Simulation summary

amorphous HfO2 with 6.7 OH per nm², carrying the product of Ru(tmm)(CO)3 → Ru(tmm)(CO)2* + CO, reaction Ru(tmm)(CO)2* + H2 → RuH(CO)2(tmm·H)* (and then RuC6H8O2 leaves to the gas), 1.19 nm² cell; optB88-vdW//r2SCAN+rVV10 (remark: not checked against measurements; one patch of a glass that a learned potential made); activation barrier (from the adsorbed state): 0.71 eV; transition-state energy (relative to the separated reactants): 0.55 eV; reaction energy (from the separated reactants to the adsorbed products, with the surface annealed): -0.69 eV; reaction energy (from the separated reactants to the separated products, with the surface annealed): 0.19 eV; desorption energy of the gaseous product: 0.88 eV